Q: What does HSE06 give for N substituting for C (next to 2 Ge and 2 Sn) in SnGe5C2 (Cm) (1 in 8)?
A: The density of states N(E) averaged over approximately EF ± 0.4 eV is 0.121 states/eV per atom.

Task: estimate the r2SCAN result for CrFeCo2 (C2/m).
Answer: density of states N(E) averaged over approximately EF ± 0.4 eV 1.190 states/eV per atom